r2SCAN+rVV10 shifted to the HSE06 gap gives CsTl2IF2 (P21/m) a direct-transition absorption onset at α = 1 × 10⁴ cm⁻¹ of 3.98 eV, a calculated absorption onset relative to the band gap of 0.14 eV, a direct-transition absorption onset at α = 10 × 10⁴ cm⁻¹ of 4.13 eV, an absorption coefficient at 589 nm from direct transitions of 0.00 per μm and an ideal solar cell efficiency for a 0.5 μm thick absorber with direct absorption only of 0.0 %.

DFT-r2SCAN gives Pd8In2P (P4/mmm) an absorption cross section per unit volume of a small sphere in water from 400 to 700 nm of 17 μm²/μm³ and an absorption cross section per unit volume of a small sphere in water from 700 to 1350 nm of 3.5 μm²/μm³.

DFT-r2SCAN predicts that PdPtCuAl (Pmmm) has an absorption cross section per unit volume of a small sphere in water from 400 to 700 nm of 17 μm²/μm³ and an absorption cross section per unit volume of a small sphere in water from 700 to 1350 nm of 3.9 μm²/μm³.

DFT-r2SCAN predicts that Ni21Si2B6 (Fm-3m) has a d(log moment)/d(log volume) of 2.94 and an inverse volume compressibility of 250 GPa.

DFT-r2SCAN gives Sr2Ag3ZnGe4 (P-4m2) a ρλ product along the least favorable axis of 33.4 ×10⁻¹⁶ Ω m².

r2SCAN+rVV10 gives CsAuSeS2 (C2/c) a calculated Eg (direct) of 2.05 eV and a calculated band-gap energy (incl. SOC) of 1.81 eV.

r2SCAN+U+rVV10 gives Fr2NiCl5 (P4/mmm) an unsigned on-site spin magnetic moment (Ni, w/ SOC) of 1.11 μB.

DFT-r2SCAN gives K2CdPu3O12 (P2/c) a net spin moment μS from a spin-orbit calculation of 3.82 μB per formula unit.

DFT-r2SCAN gives LaPdPt2 (P4/mmm) an average volume per atom of 19 Å3/atom.

DFT-r2SCAN predicts that IrCu4Zn4 (I4/mmm) has an average Bader charge of Ir of -0.96 e, an average Bader charge of Cu of -0.07 e and an average Bader charge of Zn of 0.31 e.

r2SCAN+rVV10 shifted to the HSE06 gap predicts that KNaLaCl5 (C2/c) has a long-wavelength limit of the optical refractive index n∞ of 1.61, an ε∞ of 2.59, a n at 589 nm of 1.63, a Δn(λ → ∞) of 0.028, a double refraction for 589 nm light of 0.030 and a Vd of 42.

DFT-r2SCAN gives sodium tellurite (P21/c) a m*_DOS (electrons) of 1.9 m₀, an effective conduction band density of states (300 K) of 6.4e+19 per cm³, an energy difference between the first and second conduction bands of 0.00 eV, a valence-band hole effective mass of 1.2 m₀, a hole density-of-states effective mass of 1.8 m₀ and a VB effective density of states at 300 K of 6.2e+19 per cm³.

DFT-r2SCAN gives MgCr2V2S8 (Imm2) a Vzz(Mg) of -0.44 ×10²¹ V/m², a magnesium electric field gradient (EFG) asymmetry parameter of 0.71, a size of the Mg NMR quadrupolar coupling CQ of 2.14 MHz, a highest zero-field quadrupole resonance frequency of the Mg nuclei of 0.594 MHz, a Vzz(Cr) of 1.00 ×10²¹ V/m² and a chromium electric field gradient (EFG) asymmetry parameter of 0.29.

r2SCAN+rVV10 predicts that Cd2TeS (R3m) has an E_form of -0.6 eV per atom.

r2SCAN+rVV10 predicts that La6SbAs2P3 (C2/m) has a Vzz(Sb) of 1.08 ×10²¹ V/m², an antimony electric field gradient (EFG) asymmetry parameter of 0.45, a size of the Sb NMR quadrupolar coupling CQ of 14.2 MHz, a highest zero-field quadrupole resonance frequency of the Sb nuclei of 4.12 MHz, a Vzz(As) of 0.38 ×10²¹ V/m² and an arsenic electric field gradient (EFG) asymmetry parameter of 0.15.

r2SCAN+rVV10 gives CuIn2Te4 (C2/m) an unscreened Drude plasma frequency ħω_p of 2.53 eV, a lowest principal unscreened plasma frequency of 0.95 eV, a position of the lowest plasmon resonance of 15.09 eV, a solar absorptance αs (opaque) of 61 %, a light transmittance τv of a 10 nm layer of 38 % and a hyperbolic bandwidth of 0.19 eV.

r2SCAN+rVV10 shifted to the HSE06 gap gives BiRhCl6 (C2) a refractive index at 589 nm approximately along c* of 2.13, a refractive index at 589 nm for light polarized along b of 2.22 and a real part of the refractive index at 589 nm with the electric field 6° off the a axis of 2.22.

r2SCAN+rVV10 predicts that Sr3Ca2LaTe6 (C2/m) has a ρλ product along the least favorable axis of 71.5 ×10⁻¹⁶ Ω m².

r2SCAN+U predicts that LiVP2O7 (P21) has an elastic constant C46 of -13.4 GPa.

r2SCAN+rVV10 predicts that Au2Sb3 (R-3m) has a dNN(Au–Sb) of 2.74 Å.

DFT-r2SCAN gives Sr2CaWN4 (Pmn21) an energy separation between the two highest valence bands of 0.12 eV.

r2SCAN + spin-orbit coupling gives Cu2CdGeTe2S2 (C2) a valence-band spin-orbit splitting ΔSO of 0.20 eV, a magnitude of the valence-band spin splitting of 26 meV, a spin-splitting parameter α of the valence band of 1.1 eV Å, a spin splitting ΔCB of 22 meV and a conduction band spin splitting parameter αc of 0.97 eV Å.

HSE06 + spin-orbit coupling predicts that B1 lead telluride has an electron effective mass of 0.05 m₀. Experimentally, PbTe (Fm-3m) has an electron mass of 0.21 m_e (halite, density-of-states).

DFT-r2SCAN gives Hf2CuAg3 (P4mm) an interband imaginary permittivity ε″ at 0.5 eV of 18, an interband imaginary permittivity ε″ at 0.75 eV of 26, an interband imaginary permittivity ε″ at 1 eV of 29, an interband imaginary permittivity ε″ at 1.25 eV of 22, an interband imaginary permittivity ε″ at 1.5 eV of 21 and an interband imaginary permittivity ε″ at 2 eV of 23.

DFT-r2SCAN gives Mg5RhAu (P4/mmm) a density of states at the Fermi level with spin-orbit coupling of 0.40 per eV per atom.

DFT-r2SCAN gives Sc3Ga4Ge2 (P-62m) a L* of 80, a color coordinate a* of 0.00, a b* value of 3 and a CIE 1976 a,b chroma of 3.

r2SCAN+rVV10 shifted to the HSE06 gap predicts that C14H14N6O (Cc) has a n at 589 nm along the indicatrix axis 39° from the crystallographic c axis of 1.70, a refractive index at 589 nm for light polarized along b of 1.72 and a real part of the refractive index at 589 nm with the electric field 31° off the a axis of 1.77.

DFT-HSE06 predicts that Ni2F5 (C2/m) has a calculated Eg (direct) of 2.22 eV.

DFT-r2SCAN gives KTl3Be2F8 (P-3m1) a size of the Be NMR quadrupolar coupling CQ of 0.069 MHz and a highest zero-field quadrupole resonance frequency of the Be nuclei of 0.035 MHz.

r2SCAN+rVV10 predicts that Rb2YBiTe4 (P2/m) has a m*_DOS (electrons) of 0.53 m₀, an effective conduction band density of states (300 K) of 9.8e+18 per cm³, an energy difference between the first and second conduction bands of 0.41 eV, a valence-band hole effective mass of 1.0 m₀, a hole density-of-states effective mass of 2.2 m₀ and a VB effective density of states at 300 K of 8.1e+19 per cm³.

DFT-r2SCAN gives CaScPuO6 (P-31c) a magnetic moment on the plutonium atom of 1.15 μB and a magnetic moment on the oxygen atom of -0.06 μB.

DFT-r2SCAN predicts that GaTi5S8 (Cm) has an occupied S 3p band centre relative to EF of -4.15 eV.